First-principles data

* 1T-titanium(IV) sulfide, Nb-on-Ti substitution (Nb_Ti): r2SCAN+rVV10 with HSE06 band edges E(+/0) - E_VBM 0.35 eV, E_CBM - E(+/0) 0.27 eV
* CoSb2-type rhodium diphosphide, excess electron self-trapped as a small polaron: r2SCAN meta-GGA (remark: no self-trapped carrier was found) E_ST 0.00 eV
* α-quartz silicon dioxide, Li interstitial defect (Liᵢ): r2SCAN meta-GGA (remark: the host may rearrange around Li_i(-1)) E(+/−) - E_VBM 5.89 eV
* ScAgBaS₃ (Pnma, No. 62), Eu-on-Ag substitution (Eu_Ag), at the chemical potential limit most favorable to the defect: r2SCAN with HSE06 band edges (remark: further charges may be stable) charge-state +1 formation energy (E_F at the VB maximum) 2.02 eV
* Sn₀.₂₃₃Y₀.₇₆₇Te (Fm3̄m, No. 225), disordered solid solution: r2SCAN+rVV10 (remark: The cell didn't keep the structure that is given, since its atoms moved up to 1.5 Å from their sites, so its values are those of a distorted form) enthalpy of mixing -16.9 meV atom⁻¹, regular solution parameter Ω -0.189 eV per shared site, crystallographic density D_x 6.05 g/cm^3, unit-cell volume increase over the Vegard value 3.8 %
* Ir₇Mg₄As₆ (Im3̄m, No. 229), (100) surface plane, outermost layer As, subsurface Ir₅As₄: r2SCAN meta-GGA electron work function 4.96 eV
* stannite SnBeCu₂S₄, (103) surface plane, outermost layer a half-occupied layer of Cu, subsurface S, from the bulk band edges: r2SCAN meta-GGA ionization energy 5.39 eV
* TiInCuS₄ (Imma, No. 74), (001) surface plane, outermost layer a half-occupied layer of Cu, subsurface 2 S: r2SCAN meta-GGA electron work function 5.51 eV
* Cu₄Bi₄S₉ (Pnma, No. 62), S monovacancy (V_S), Wyckoff position 4c at (0.19, 0.25, 0.25), growth conditions giving the defect its lowest formation energy: r2SCAN with HSE06 band edges (remark: further charges may be stable) charge-state 0 formation energy (E_F at the VB maximum) 0.61 eV, charge-state -1 formation energy (E_F at the VB maximum) 1.76 eV, charge-state -2 formation energy (E_F at the VB maximum) 2.78 eV
* Al₂Ag₃Ba (Cmcm, No. 63), (110) surface plane, outermost layer Ag, subsurface Ag: r2SCAN meta-GGA electron work function 3.37 eV
* Al₄Sr (I4/mmm, No. 139), dilute solid solution of sulfur: r2SCAN meta-GGA (remark: it replaces Al; with a chemical potential of -0.2 eV for the replaced atom) solution energy referenced to the solute's elemental chemical potential -1.06 eV
* Cu2Cd0.25Co0.75SnS4 (I-42m), random alloy: r2SCAN meta-GGA cell volume per atom 19.8 Å^3/atom